Simulation summary

wurtzite zinc sulfide (10$\bar{1}$0), 9.8-Å-thick slab / PBE+D3(BJ) (remark: doubtful: it includes the strain energy of another functional's geometry) / specific surface energy: 0.64 J m-2
β-Ga2O3 in C2/m, (110) surface, 12.0 Å film / PBE+D3(BJ) (remark: doubtful: it includes the strain energy of another functional's geometry) / specific surface energy: 1.78 J m-2
gamma-zirconium monohydride (101), 5.4-Å-thick slab / DFT (PBE) / specific surface energy: 1.53 J m-2
AgAl$_{3}$ (11$\bar{2}$0) in P$\bar{6}$m2, hexagonal, 10.1-Å-thick slab / DFT (PBEsol) / specific surface energy: 1.09 J m-2
tetragonal strontium titanate (100), 5.5-Å-thick slab / DFT (PBEsol) / specific surface energy: 0.98 J m-2
rutile ruthenium dioxide (100), 6.7-Å-thick slab / AM05 (remark: doubtful: it includes the strain energy of another functional's geometry) / specific surface energy: 1.63 J m-2
Au$_{2}$Cu$_{3}$ (001) in C2/m, monoclinic, 11.1-Å-thick slab / PET-OMat-S (machine-learned potential) / specific surface energy: 1.15 J m-2; vs experimental value: Cu0.6Au0.4 (alloy): mean surface energy = 0.93 J/m² (1123 K)
HfNi$_{2}$Si$_{2}$ (100) in I4/mmm, tetragonal, 9.3-Å-thick slab / DFT (PBE) (remark: doubtful: it includes the strain energy of another functional's geometry) / specific surface energy: 2.21 J m-2
reidite-type hafnium silicate (001), 5.3-Å-thick slab / RPBE (remark: doubtful: it includes the strain energy of another functional's geometry) / specific surface energy: 0.77 J m-2
YPb$_{2}$VO$_{6}$ (010) in Amm2, orthorhombic, 6.2-Å-thick slab / DFT (PBEsol) / specific surface energy: 0.60 J m-2
CoB in Cmcm, (010) surface, 10.7 Å film / DFT (PBEsol) / specific surface energy: 2.90 J m-2
PtGe$_{4}$ (101) in P4/nbm, tetragonal, 7.6-Å-thick slab / rev-vdW-DF2 / specific surface energy: 0.72 J m-2
TiTaRu$_{2}$ (110) in P4/mmm, tetragonal, 4.3-Å-thick slab / DFT (PBEsol) / specific surface energy: 2.46 J m-2
ordered Mg$_{0.25}$Zn$_{0.75}$O (11$\bar{2}$0) in P3m1, trigonal, 4.9-Å-thick slab / PET-OMat-S+D3(BJ) (machine-learned potential) / specific surface energy: 1.35 J m-2
ordered Zr$_{0.5}$Ti$_{0.5}$O$_{2}$ (100) in Pmma, orthorhombic, 7.8-Å-thick slab / RPBE (remark: doubtful: it includes the strain energy of another functional's geometry) / specific surface energy: 0.47 J m-2
Zr$_{2}$N (001) in P4$_{2}$/mnm, tetragonal, 6.6-Å-thick slab / DFT (PBEsol) / specific surface energy: 2.45 J m-2
Ag$_{2}$ZnSiSe$_{4}$ (100) in I$\bar{4}$, tetragonal, 9.0-Å-thick slab / MACE-MPA-0 (machine-learned potential) / specific surface energy: 0.41 J m-2
Ni3Sn4 in C2/m, (001) surface, 5.1 Å film / DFT (PBE) / specific surface energy: 0.81 J m-2
titanium nitride (TiN), (001) slab, 6.4-Å-thick slab / MEAM (force field) / specific surface energy: 1.31 J m-2
InAl2GaAs3Sb in Cm, (010) surface, 6.2 Å film / r2SCAN meta-GGA / specific surface energy: 0.71 J m-2
HfVSi$_{4}$ (010) in Amm2, orthorhombic, 5.3-Å-thick slab / DFT (PBE) / specific surface energy: 1.80 J m-2
Ga5AsSb4 in Imm2, (100) surface, 8.7 Å film / MACE-MPA-0 (machine-learned potential) / specific surface energy: 0.42 J m-2
zirconia (ZrO$_{2}$) in Pca2$_{1}$, orthorhombic, (100) slab, 10.4-Å-thick slab / SevenNet-l3i5 (machine-learned potential) / specific surface energy: 1.07 J m-2; vs experimental value: ZrO2 (amorphous): mean surface energy = 0.5 J/m² (surface in air, drop solution calorimetry)
CoNi2Si6 in Immm, (110) surface, 9.3 Å film / DFT (PBEsol) / specific surface energy: 1.40 J m-2
BaTeO3 in P21/m, (001) surface, 6.8 Å film / DFT (PBEsol) / specific surface energy: 0.17 J m-2
Co2Si in Pnma, (001) surface, 3.5 Å film / CHGNet 0.3.0 (machine-learned potential) / specific surface energy: 1.96 J m-2
zinc-blende aluminum nitride (110), 13.8-Å-thick slab / DFT-LDA / specific surface energy: 2.61 J m-2
TiTaNbC$_{3}$ (110) in I4mm, tetragonal, 6.7-Å-thick slab / DFT (PBEsol) (remark: doubtful: it includes the strain energy of another functional's geometry) / specific surface energy: 1.77 J m-2
S-phase MgCuAl$_{2}$ (001), 10.6-Å-thick slab / DFT (PBEsol) / specific surface energy: 1.58 J m-2
Pd2Si in P-62m, (10-10) surface, 11.2 Å film / revPBE (remark: doubtful: it includes the strain energy of another functional's geometry) / specific surface energy: 1.36 J m-2
ordered NbAs$_{0.5}$P$_{0.5}$ (010) in Imm2, orthorhombic, 5.1-Å-thick slab / PET-MAD-S 1.6 (machine-learned potential) / specific surface energy: 2.59 J m-2
CoCu (11$\bar{2}$0) in R$\bar{3}$m, rhombohedral, 7.5-Å-thick slab / DFT (PBEsol) (remark: doubtful: it includes the strain energy of another functional's geometry) / specific surface energy: 2.34 J m-2